Compound & Symmetry & Theory & Result \\
\hline
Mg3SbN & Pm-3m & r2SCANh & net magnetization 0.00 Bohr magnetons per atom \\
Fe31Pd32P & I4/mmm & r²SCAN & V/N 13.7 Å^3/atom \\